cubic Ti₆SnBi [No. 200] by r²SCAN → average volume of titanium atoms by Bader partitioning 14.9 Å^3, average volume of tin atoms by Bader partitioning 28.9 Å^3, average volume of bismuth atoms by Bader partitioning 30.1 Å^3
Ag5Bi [Cmmm] by r²SCAN → average volume of silver atoms by Bader partitioning 18.4 Å^3, average volume of bismuth atoms by Bader partitioning 24.2 Å^3
monoclinic Sr₂Te₃O₈ [No. 15] by r²SCAN → average volume of strontium atoms by Bader partitioning 17.8 Å^3, average volume of tellurium atoms by Bader partitioning 22.9 Å^3, average volume of oxygen atoms by Bader partitioning 18.1 Å^3
tetragonal Zr₃AgZn₂ [No. 123] by r²SCAN → average volume of zirconium atoms by Bader partitioning 16.9 Å^3, average volume of silver atoms by Bader partitioning 23.1 Å^3, average volume of zinc atoms by Bader partitioning 19.8 Å^3
monoclinic MnZrSe₄ [No. 10] by r²SCAN+rVV10 → average volume of manganese atoms by Bader partitioning 10.6 Å^3, average volume of zirconium atoms by Bader partitioning 13.1 Å^3, average volume of selenium atoms by Bader partitioning 29.1 Å^3
hexagonal YNi₄Cu [No. 187] by r²SCAN → average volume of yttrium atoms by Bader partitioning 14.2 Å^3, average volume of nickel atoms by Bader partitioning 13.5 Å^3, average volume of copper atoms by Bader partitioning 12.6 Å^3
Sc4AsSe3 [I4/mmm] by r²SCAN → average volume of scandium atoms by Bader partitioning 11.4 Å^3, average volume of arsenic atoms by Bader partitioning 30.3 Å^3, average volume of selenium atoms by Bader partitioning 29.2 Å^3
ScAsO4 [Cmcm] by r²SCAN → average volume of scandium atoms by Bader partitioning 8.6 Å^3, average volume of arsenic atoms by Bader partitioning 7.7 Å^3, average volume of oxygen atoms by Bader partitioning 15.1 Å^3